Computed values

PBEsol run on orthorhombic Ag5AuInSn (space group I2_12_12_1, no. 24) finished: enthalpy of mixing ΔH_mix from the P4/mmm end members Ag6InSn and Au6InSn = -16.04 meV/atom